Computed values

TM run on Sc2CrAg (P4/mmm) finished: density of states within about 0.2 eV of the Fermi level = 0.885 states/eV per atom, mean Fermi velocity = 2.705 10⁵ m/s, spin polarisation near the Fermi level = -43.17 %, largest spin moment on one atom = 2.290 μB
r2SCAN run on HfNbSnTi (No. 99), (001) biaxial strain, ε = +0.8% finished: lattice constant a = 3.543 Å, lattice constant c = 6.270 Å, density = 9.241 g/cm³, mean distance to the nearest neighbour = 2.918 Å, shortest distance from Sn to its first shell of neighbours = 2.955 Å, longest distance from Sn to its first shell of neighbours = 3.543 Å
HSE06 run on Si-V, starting from the Cmcm structure finished: density of states within about 0.4 eV of the Fermi level = 0.324 states/eV per atom, energy relative to the P6/mmm structure = 0.00 meV/atom
LDA run on ordered PbS₀.₂₅Se₀.₅Te₀.₂₅ (No. 160), ordered, space group R3m, 30% unlike pairs (remark: doubtful: it includes the strain energy of another functional's geometry) finished: energy relative to the R3m order with 20% unlike pairs = 0.226 meV/atom
SevenNet-0 (machine-learned potential) run on CdInLi₂ (No. 225) finished: formation energy = -0.29 eV per atom
WC run on Co₆Si₆Zr (No. 191), +3.38% [11̄00]/[0001] shear strain finished: calculated band gap = 0.00 eV
MS2 run on Sn5Ge6C (P3m1) finished: volume = 25.9 Å³ per atom
mTASK run on RbCeS2 (R-3m), +4.5% shear strain between [11-20] and [0001] finished: magnetic moment = 0.25 μB per atom
PBEsol run on Al₄Cu₅Ta (No. 123) finished: density of states within about 0.2 eV of the Fermi level = 0.234 states/eV per atom
PET-OMat-S (machine-learned potential) run on LuBiC3N6 (R3), +1% biaxial strain in the (0001) plane finished: volume = 16.8 Å³ per atom
PBEsol run on IrSbZr (No. 189) finished: lowest optical phonon at the zone centre (negative if imaginary) = -49.98 cm⁻¹
WC run on N₄RuTi₂Zr (No. 187), at the lattice parameters of Ti₂MoRuN₄ finished: density of states within about 0.2 eV of the Fermi level = 0.568 states/eV per atom